HISS run on ZrSiO4 (space group I41/amd), vacancy of Si, net spin 1 μB at charge -3 and 0 μB at charge -4 (remark: one charge is never the lowest (negative U); such values missed their lab check) finished: emission width at 0 K (electron capture at charge -3) = 0.66 eV, emission width at 0 K (hole capture at charge -4) = 0.64 eV
HISS run on cubic diamond (C), complex of substitutional nitrogen and a carbon vacancy (N_C–V_C), spin-polarized, total moment 2 μB at charge state -1 and 1 μB at charge state -2 (remark: such values missed their lab check) finished: emission width at 0 K (electron capture at charge -1) = 0.24 eV, emission width at 0 K (hole capture at charge -2) = 0.22 eV